Calculations on In3 Pt1 (Immm) with the RPA on formation and cohesion (on r²SCAN's orbitals) (remark: from fcc In) yield a RPA formation energy of -0.37 eV per atom.

With the RPA on formation and cohesion (on r²SCAN's orbitals), we obtain for Ca2Ge (dicalcium germanide) (Fm-3m) a RPA formation energy of -0.65 eV per atom and a RPA cohesive energy of 2.98 eV per atom.

With the RPA on formation and cohesion (on r²SCAN's orbitals), we obtain for Heusler Fe2TiSi (remark: from hcp Ti) a RPA formation energy of -0.59 eV per atom.

With the RPA on formation and cohesion (on r²SCAN's orbitals), we obtain for B2PS (P-3m1) a RPA formation energy of -0.46 eV per atom and a RPA cohesive energy of 4.77 eV per atom.

With the RPA on formation and cohesion (on r²SCAN's orbitals), we obtain for pilsenite (Bi4Te3) a RPA formation energy of -0.17 eV per atom and a RPA cohesive energy of 2.56 eV per atom.

Calculations on Ga2Te3 (gallium(III) telluride) (Imm2) with the RPA on formation and cohesion (on r²SCAN's orbitals) yield a RPA formation energy of -0.40 eV per atom and a RPA cohesive energy of 2.82 eV per atom. When Ga2Te3 (F-43m) is measured, the formation enthalpy is -199 kJ/mol, or -0.4125 eV/atom (298 K, calorimetry) and the cohesive energy is 3.04 eV per atom (heats of formation).

With the RPA on formation and cohesion (on r²SCAN's orbitals), we obtain for BaNiC2 (P4/mmm) a RPA formation energy of -0.09 eV per atom and a RPA cohesive energy of 5.15 eV per atom.

With the RPA on formation and cohesion (on r²SCAN's orbitals), we obtain for zircon (ZrSiO4) (remark: from hcp Zr) a RPA formation energy of -3.41 eV per atom. In the lab, it shows a formation enthalpy of -2033.4 kJ/mol (zircon, 298 K).